Computed values

crystal; case; theory; mean in-plane Born effective charge of N (plane normal to c) [e]; average Born effective charge of N along the c axis [e]
(Be, Sn)-codoped w-GaN with Be on 16.7% and Sn on 16.7% of cation sites; stress-free, one quasi-random Ga32Be8Sn8N48 cell; r2SCAN+rVV10; -2.62; -2.77
wurtzite GaN with Sr on 12.5% of the cation sites and Ti on 12.5% of the cation sites; stress-free, one quasi-random Ga36Sr6Ti6N48 cell; r2SCAN+rVV10; -2.78; -2.90
wurtzite AlN with Sr on 25% of the cation sites and Zr on 25% of the cation sites; stress-free, one quasi-random Al24Sr12Zr12N48 cell; r2SCAN+rVV10; -2.89; -2.97
wurtzite Al0.67Sc0.33N with Ca on 12.5% of the cation sites and compensating vacancies on 4.17% of the N sites; stress-free, one quasi-random Al26Sc16Ca6N46 cell; r2SCAN+rVV10; -2.79; -2.98
wurtzite AlN with Ca on 8.33% of the cation sites and Si on 8.33% of the cation sites; (0001) film at 0% biaxial strain, one quasi-random Al40Ca4Si4N48 cell; r2SCAN+rVV10; -2.57; -2.70
Gd-substituted wurtzite Al0.83Sc0.17N (16.7% cation-site substitution); stress-free, one quasi-random Al32Sc8Gd8N48 cell; r2SCAN+rVV10; -2.80; -2.93
wurtzite AlN with Mg on 8.33% of the cation sites and Si on 8.33% of the cation sites; (0001) film at 0% biaxial strain, one quasi-random Al40Mg4Si4N48 cell; r2SCAN+rVV10; -2.52; -2.67
(Mg, Ti)-codoped w-AlN with Mg on 12.5% and Ti on 12.5% of cation sites; stress-free, one quasi-random Al36Mg6Ti6N48 cell; r2SCAN+rVV10; -2.61; -2.80
(Zn, Ti)-codoped w-GaN with Zn on 16.7% and Ti on 16.7% of cation sites; stress-free, one quasi-random Ga32Zn8Ti8N48 cell; r2SCAN+rVV10; -2.75; -2.91
La-substituted wurtzite Al0.75Sc0.25N (8.33% cation-site substitution); (0001) film at +3% biaxial strain, one quasi-random Al32Sc12La4N48 cell; r2SCAN+rVV10; -2.84; -3.04
(Zn, Hf)-codoped w-GaN with Zn on 4.17% and Hf on 4.17% of cation sites; stress-free, one quasi-random Ga44Zn2Hf2N48 cell; r2SCAN+rVV10; -2.65; -2.80
wurtzite Al0.67Sc0.33N with Gd on 4.17% of the cation sites; stress-free, one quasi-random Al30Sc16Gd2N48 cell; r2SCAN+rVV10; -2.80; -2.95
wurtzite AlN with Ca on 8.33% of the cation sites and Zr on 8.33% of the cation sites; (0001) film at +3% biaxial strain, one quasi-random Al40Ca4Zr4N48 cell; r2SCAN+rVV10; -2.65; -2.87
(B, La)-codoped w-AlN with B on 12.5% and La on 12.5% of cation sites; stress-free, one quasi-random Al36B6La6N48 cell; r2SCAN+rVV10; -2.72; -2.87
wurtzite Al0.67Sc0.33N with La on 8.33% of the cation sites; stress-free, one quasi-random Al28Sc16La4N48 cell; r2SCAN+rVV10; -2.90; -3.02
Gd-substituted wurtzite Ga0.75Sc0.25N (12.5% cation-site substitution); stress-free, one quasi-random Ga30Sc12Gd6N48 cell; r2SCAN+rVV10; -2.87; -3.05
(Zn, Ti)-codoped w-AlN with Zn on 8.33% and Ti on 8.33% of cation sites; stress-free, one quasi-random Al40Zn4Ti4N48 cell; r2SCAN+rVV10; -2.59; -2.80
(Ca, Sn)-codoped w-AlN with Ca on 8.33% and Sn on 8.33% of cation sites; stress-free, one quasi-random Al40Ca4Sn4N48 cell; r2SCAN+rVV10; -2.57; -2.72
(Zn, Zr)-codoped w-AlN with Zn on 16.7% and Zr on 16.7% of cation sites; (0001) film at +1% biaxial strain, one quasi-random Al32Zn8Zr8N48 cell; r2SCAN+rVV10; -2.72; -2.91
B-substituted wurtzite Al0.67Sc0.33N (8.33% cation-site substitution); (0001) film at -2% biaxial strain, one quasi-random Al28Sc16B4N48 cell; r2SCAN+rVV10; -2.78; -2.90
wurtzite AlN with Ca on 8.33% of the cation sites and Si on 8.33% of the cation sites; stress-free, one quasi-random Al40Ca4Si4N48 cell; r2SCAN+rVV10; -2.57; -2.70
(Ca, Hf)-codoped w-AlN with Ca on 8.33% and Hf on 8.33% of cation sites; (0001) film at +3% biaxial strain, one quasi-random Al40Ca4Hf4N48 cell; r2SCAN+rVV10; -2.63; -2.86
wurtzite Al0.75Sc0.25N with La on 16.7% of the cation sites; (0001) film at +2% biaxial strain, one quasi-random Al28Sc12La8N48 cell; r2SCAN+rVV10; -2.97; -3.10
(Zn, Hf)-codoped w-AlN with Zn on 25% and Hf on 25% of cation sites; stress-free, one quasi-random Al24Zn12Hf12N48 cell; r2SCAN+rVV10; -2.73; -2.96